First-principles data

ZrTi2O6 (010) surface [No. 8], ZrTi2O6 termination above ZrTi2O6, from the bulk band edges | HSE | E_vac − E_VBM: 7.76 eV
double perovskite NaPr2IrO6 (11-3) surface, O termination above 2 O | r²SCAN (remark: 4f levels left out) | unoccupied surface-state depth (Ec − Ess): 0.10 eV | direction-averaged surface stress (tensile positive): 0.1 N/m